DFT results

- amorphous silicon titanium oxynitride (Si0.91Ti0.09O1.24N0.507): r2SCAN meta-GGA (remark: a learned potential made the glass) formation energy -2.298 eV/atom
- amorphous silicon tantalum oxynitride (Si0.9Ta0.1O1.025N0.683): r2SCAN meta-GGA (remark: a learned potential made the glass) formation energy -2.039 eV/atom
- amorphous La55Si36Y9 oxynitride with 20% N: r2SCAN meta-GGA (remark: a learned potential made the glass) formation energy -3.053 eV/atom
- amorphous Al0.57Si0.25Sc0.18O1.63: r2SCAN meta-GGA (remark: a learned potential made the glass) formation energy -3.165 eV/atom
- amorphous silicon yttrium scandium oxynitride (Si0.53Y0.37Sc0.1O1.396N0.246): r2SCAN meta-GGA (remark: a learned potential made the glass) formation energy -3.026 eV/atom
- amorphous silicon scandium aluminum lanthanum oxynitride (Si0.57Sc0.23Al0.11La0.09O1.066N0.479): r2SCAN meta-GGA (remark: a learned potential made the glass) formation energy -2.569 eV/atom
- amorphous Si93Ti7 oxynitride with 28% N: r2SCAN meta-GGA (remark: a learned potential made the glass) formation energy -2.318 eV/atom
- amorphous Si0.75Al0.25O1.88: r2SCAN meta-GGA (remark: a learned potential made the glass) formation energy -2.933 eV/atom
- amorphous Si80Sr20 oxide: r2SCAN meta-GGA (remark: a learned potential made the glass) formation energy -3.000 eV/atom
- amorphous Se0.722S0.128Ga0.08Sb0.07: r2SCAN+D3 (remark: a learned potential made the glass) formation energy -0.073 eV/atom
- amorphous Si91Ti9 oxynitride with 18% N: r2SCAN meta-GGA (remark: a learned potential made the glass) formation energy -2.520 eV/atom
- amorphous Si79Mg16Ta5 oxide: r2SCAN meta-GGA (remark: a learned potential made the glass) formation energy -2.906 eV/atom
- amorphous Se0.8Si0.14Ga0.06: r2SCAN+D3 (remark: a learned potential made the glass) formation energy -0.208 eV/atom
- amorphous Si77Mg13Al10 oxide: r2SCAN meta-GGA (remark: a learned potential made the glass) formation energy -2.924 eV/atom
- amorphous Se0.7Ge0.19As0.11: r2SCAN+D3 (remark: a learned potential made the glass) formation energy -0.114 eV/atom
- amorphous Si0.75Sr0.19Ti0.06O1.81: r2SCAN meta-GGA (remark: a learned potential made the glass) formation energy -3.005 eV/atom
- amorphous Al0.7Si0.24Ti0.06O1.65: r2SCAN meta-GGA (remark: a learned potential made the glass) formation energy -3.063 eV/atom
- amorphous Si78Sc22 oxide: r2SCAN meta-GGA (remark: a learned potential made the glass) formation energy -3.042 eV/atom
- amorphous silicon yttrium oxynitride (Si0.78Y0.22O0.985N0.604): r2SCAN meta-GGA (remark: a learned potential made the glass) formation energy -2.314 eV/atom
- amorphous Mg0.63Si0.37O1.37: r2SCAN meta-GGA (remark: a learned potential made the glass) formation energy -2.920 eV/atom
- amorphous Se0.65As0.21Ga0.14: r2SCAN+D3 (remark: a learned potential made the glass) formation energy -0.208 eV/atom
- amorphous Ge34Sb19As7Se40: r2SCAN+D3 (remark: a learned potential made the glass) formation energy -0.059 eV/atom
- amorphous Si0.58Y0.31Al0.11O1.79: r2SCAN meta-GGA (remark: a learned potential made the glass) formation energy -3.210 eV/atom
- amorphous Si0.7Ta0.24Sc0.06O2.09: r2SCAN meta-GGA (remark: a learned potential made the glass) formation energy -2.953 eV/atom